Computed values

SrY5V6O24 (I-4m2) by r2SCAN+U => average volume per atom 13.7 Å^3/atom
scandium orthotantalate (P-42_1m) by r²SCAN => average volume per atom 11.8 Å^3/atom
PmB4 (P4/mbm) by r²SCAN => average volume per atom 10.6 Å^3/atom
K3BaW4O12 (Im-3m) by r²SCAN => average volume per atom 12.4 Å^3/atom
Hf4AsN4Te (P6_3/mmc) by r²SCAN => average volume per atom 15.7 Å^3/atom
Hf6Sb2N (P2_12_12) by r²SCAN => average volume per atom 20.6 Å^3/atom
Sr2Pt(OH)2S2 (C2/m) by r²SCAN => average volume per atom 17.8 Å^3/atom
ordered Ba2PtHf0.5Ti0.5O6 (P-3m1) by r2SCAN+rVV10 => average volume per atom 13.7 Å^3/atom